At the PBE+D3(BJ) level, AlS (space group P63mc) (remark: without LO-TO splitting) shows a top optical phonon of 501 cm-1.

According to PBEsol, μ-Co7Nb6 (+2% equibiaxial strain in (0001)) has a lattice constant a of 4.904 Å, a lattice constant c of 25.31 Å, a density of 9.166 g/cm³, a mean distance to the nearest neighbour of 2.492 Å, a shortest distance from Nb to its first shell of neighbours of 2.578 Å and a longest distance from Nb to its first shell of neighbours of 3.120 Å.

According to PBE, SiO2 (space group R32) has a lattice constant a of 8.045 Å, a lattice constant c of 7.901 Å, a density of 2.028 g/cm³ and a mean distance to the nearest neighbour of 1.629 Å. Experiment gives SiO2 (phase not stated) a density of 2.65 g/cm³ (crystalline).

At the rev-vdW-DF2 level, Zn2SnMgO4 (space group Cm) shows a theoretical smallest direct gap of 1.677 eV.

At the LDA level, WTiO5 (space group I4mm) (at 4 gigapascals) shows a volume of 17 Å³/atom.

According to r2SCAN, a sheet of AlCl3 (+3% biaxial strain in its plane) (remark: without LO-TO splitting) has a top optical phonon of 474 cm-1.

At the MACE-MPA-0 (machine-learned potential) level, CrTi2TaC4 (space group Cmmm) (+2% uniaxial strain along [001]) shows an energy relative to the unstrained cell of 5.373 meV/atom and a uniaxial stress, positive in tension of 8.637 GPa.

According to PET-MAD-S 1.6 (machine-learned potential), MoTiN2 (space group P-6m2) (-1.5% equibiaxial strain in (0001)) has an energy relative to the unstrained cell of 2.886 meV/atom and a mean in-plane stress, positive in tension of -3.279 GPa.

According to SevenNet-l3i5 (machine-learned potential), Ti3SiC4 (space group P-43m) has a longitudinal speed of sound in a polycrystal of 7.590 km/s, a transverse speed of sound in a polycrystal of 3.014 km/s and an elastic Debye temperature of 436.4 K.

At the PBE level, MoTi (space group Cmmm) (remark: without LO-TO splitting) shows a top optical phonon of 226 cm-1.

According to PBE0@PBE, an isolated sheet of Ga5InTe6 has an ionization energy of 5.7 eV.

At the PBE level, AlGa2SbAs2 (space group P3m1) (-2% strain applied along the [11-20] axis) shows a volume of 26 Å³/atom.